[r²SCAN] rock-salt NpAs: mean Bader basin volume (Np) = 22.4 Å³, mean Bader basin volume (As) = 30.1 Å³
[r2SCAN+rVV10] RbCu2(CN)3·H2O [P21/c]: mean Bader basin volume (Rb) = 27.4 Å³, mean Bader basin volume (Cu) = 14.3 Å³, mean Bader basin volume (C) = 12.5 Å³, mean Bader basin volume (O) = 20.0 Å³, mean Bader basin volume (N) = 18.3 Å³, mean Bader basin volume (H) = 2.3 Å³
[r²SCAN] eta-W3Mn3C: mean Bader basin volume (W) = 15.2 Å³, mean Bader basin volume (Mn) = 11.4 Å³, mean Bader basin volume (C) = 9.3 Å³
[r2SCAN+rVV10] C4H5CdClN2O3 [P21/c, monoclinic]: mean Bader basin volume (Cd) = 15.5 Å³, mean Bader basin volume (C) = 8.6 Å³, mean Bader basin volume (O) = 16.8 Å³, mean Bader basin volume (N) = 12.2 Å³, mean Bader basin volume (H) = 3.6 Å³, mean Bader basin volume (Cl) = 31.1 Å³
[r2SCAN+rVV10] La6Si2AsI3 [C2/m, monoclinic]: mean Bader basin volume (La) = 25.5 Å³, mean Bader basin volume (Si) = 36.1 Å³, mean Bader basin volume (As) = 35.3 Å³, mean Bader basin volume (I) = 43.5 Å³
[r²SCAN] V5MoCr4 [P4/mmm, tetragonal]: mean Bader basin volume (V) = 11.4 Å³, mean Bader basin volume (Mo) = 17.5 Å³, mean Bader basin volume (Cr) = 14.1 Å³
[r²SCAN] Ta4CrSi3 [I4/mcm, tetragonal]: mean Bader basin volume (Ta) = 14.8 Å³, mean Bader basin volume (Cr) = 11.7 Å³, mean Bader basin volume (Si) = 16.6 Å³
[r²SCAN] SrYMg4 [F-43m, cubic]: mean Bader basin volume (Sr) = 22.7 Å³, mean Bader basin volume (Y) = 27.3 Å³, mean Bader basin volume (Mg) = 30.0 Å³
[r²SCAN] Pt3Al2 [I4/mmm, tetragonal]: mean Bader basin volume (Pt) = 21.3 Å³, mean Bader basin volume (Al) = 4.6 Å³
[r2SCAN+rVV10] C10H13NO6 [P1, triclinic]: mean Bader basin volume (C) = 9.0 Å³, mean Bader basin volume (H) = 4.4 Å³, mean Bader basin volume (O) = 16.4 Å³, mean Bader basin volume (N) = 12.8 Å³
[r²SCAN] CaPd2Si2 [I4/mmm, tetragonal]: mean Bader basin volume (Ca) = 13.1 Å³, mean Bader basin volume (Pd) = 20.1 Å³, mean Bader basin volume (Si) = 16.8 Å³
[r2SCAN+rVV10] Ba2YGeS5 [Cmc21, orthorhombic]: mean Bader basin volume (Ba) = 26.2 Å³, mean Bader basin volume (Y) = 15.0 Å³, mean Bader basin volume (Ge) = 15.5 Å³, mean Bader basin volume (S) = 30.9 Å³
[r²SCAN] TaCrB [Pnma, orthorhombic]: mean Bader basin volume (Ta) = 12.9 Å³, mean Bader basin volume (Cr) = 10.3 Å³, mean Bader basin volume (B) = 10.8 Å³
[r2SCAN+U] Rb2KCoF6 [C2/m]: mean Bader basin volume (Rb) = 26.2 Å³, mean Bader basin volume (K) = 17.5 Å³, mean Bader basin volume (Co) = 7.1 Å³, mean Bader basin volume (F) = 15.7 Å³
[r2SCAN+U] Ba3Cr2O8 [C2, monoclinic]: mean Bader basin volume (Ba) = 22.9 Å³, mean Bader basin volume (Cr) = 7.5 Å³, mean Bader basin volume (O) = 15.0 Å³
[r²SCAN] ordered Ga0.5Al0.5 [I41/amd, tetragonal]: mean Bader basin volume (Ga) = 19.1 Å³, mean Bader basin volume (Al) = 14.0 Å³